First-principles data

r2SCAN+rVV10 predicts that a surface Pt atom (bonded to 9 Pt, and to 2 C of the adsorbate; 0.1 Å above the adsorbate-free surface's top heavy atom; one of 2 alike) beside intact adsorbed pyridine on bare Pt(111) surface (coverage 0.94 × 10¹⁴ cm⁻²) has a Pt-Pt bond length (min) of 2.70 angstrom, a longest Pt–Pt bond of 3.07 angstrom, a shortest Pt–C_ads bond distance of 2.19 angstrom and a longest Pt–C(ads) bond length of 2.20 angstrom.